Task: estimate the HSE06 result for CdNiF6 (No. 148) (uniaxially strained by +1% along [0001]).
Answer: calculated band gap 3.85 eV

Task: estimate the PBEsol result for LiInC (P63/mmc) (remark: doubtful: the gap is so narrow that the bands may be inverted).
Answer: hole mass (harmonic mean over directions) 0.092 m_e